formula & symmetry & case & method & result & measured \\
\hline
Hf2Pt2SnGe & R3m, #160 & - & a learned potential, at 300 K with vibrations, on a structure that the potential relaxed and DFT didn't & mean atomic volume at T = 300 K from a machine-learned force field with lattice vibrations 20.13 Å³ per atom & - \\
ordered Ta0.75Nb0.25 & Fm-3m, #225 & - & r2SCAN+rVV10 & mean atomic volume 17.9 Å³ per atom & - \\
NdCu3Ni4O12 & Im-3 & neutral O vacancy, O-rich & DFT-r2SCAN & energy of formation 1.91 eV & - \\
HfTaB3 (151) surface & Cmcm, #63 & - & DFT-r2SCAN & surface energy σ 3.29 J/m^2 & - \\
FeNi2Zn & I4/mmm & elements: metals & DFT-r2SCAN & lowest E_f (antisite pair) 0.46 eV & - \\
Fe9Al2B9 & Cmcm, #63 & - & DFT-r2SCAN & site magnetic moment (max.) 2.02 μ_B; net magnetization 1.07 T; abs((N_↑ − N_↓)/(N_↑ + N_↓)) at E_F 40 %; lowest energy among non-FM spin configurations, referenced to FM 6 meV per magnetic atom & - \\
Y2AgAlO5 & P-6m2 & (21-30) surface & DFT-r2SCAN & surface energy σ 0.97 J/m^2 & - \\
ReGeSb & P4/nmm & (101) surface & DFT-PBEsol & surface energy σ 0.75 J/m^2 & - \\
Ba16ThSn15O48 & Fm-3m, #225 & - & B3LYP & total magnetic moment per atom 0.00 μB/atom & - \\
BN & P63/mmc, #194 & - & HSE06+D3 & calculated band gap 4.86 eV & band gap 6.4 eV (hexagonal, approximate) \\
Cd2SnGeN4 & Pmn21, #31 & - & DFT-r2SCAN & total magnetic moment per atom 0.00 μB/atom & - \\
Ca3Pb4S7 & C2/m, #12 & - & DFT-HSE06 & calculated band gap 2.23 eV & - \\
Ag2CuPS4 & P-421m, #113 & - & DFT-HSE06 & mean atomic volume 20.4 Å³ per atom & - \\
LiCu3ZnSi2S7 & Cc, #9 & - & DFT-r2SCAN & mean atomic volume 18.0 Å³ per atom & - \\
Ca8In2O11 & P-1, #2 & ion: Cu, by: interstitial, directions: 1 & a search for hops corrected in HSE06 (with a learned potential, which alone relaxed some or all structures) & copper interstitial migration energy along the most favorable pathway (HSE06) 3.44 eV & - \\
YCoAl2 & Cmcm & elements: metals & DFT-r2SCAN & lowest E_f (antisite pair) 1.11 eV & - \\